| Crystal | Space group | Functional | min. optical phonon freq. at Γ (imag. as negative) [cm-1] |
|---|---|---|---|
| Ti5Ni7 | P-3m1 | GGA-PBEsol | 83.73 |
| IrNiCu₂ | P4mm, #99 | SevenNet-l3i5 (machine-learned potential) | 83.46 |